DFT results

| crystal | case | method | remark | isotropic hyperfine parameter a for ²⁷Al [MHz] | axial part b of the aluminum-27 hyperfine interaction (A∥ = A_iso + 2b) [MHz] |
|---|---|---|---|---|---|
| corundum (alumina) | carbon–vacancy complex (C_Al–V_Al), charge +1, spin 3/2, about C1 symmetry, nucleus: Al with 6 O at 1.83 to 1.98 Å, 1.87 Å from the atom with the most spin | PBEsol on HSE06 geometries | a state with opposed spins is lower; the ground state is unsure; the isotropic part lacks core polarization | -6.79 | 0.27 |
| aluminum nitride | carbon–vacancy complex (C_N–V_N), charge +1, spin 1/2, about Cs symmetry, nucleus: Al with 4 N at 1.87 to 1.91 Å, 2.98 Å from the atom with the most spin, mean of 2 alike | HSE06 hybrid DFT | rough, as it's sensitive to the k-mesh; the isotropic part lacks core polarization | 8.64 | 0.57 |